r2SCAN shifted to the HSE06 gap gives SrGd2Al2O7 in I4/mmm an absorption threshold for vertical transitions at α = 1 μm⁻¹ of 5.74 eV, a calculated absorption onset relative to the band gap of 0.50 eV, an absorption threshold for vertical transitions at α = 10 μm⁻¹ of 6.05 eV, an α at 589 nm (direct transitions only) of 0.00 per μm and an ideal solar cell efficiency for a 0.5 μm thick absorber with direct absorption only of 0.0 %.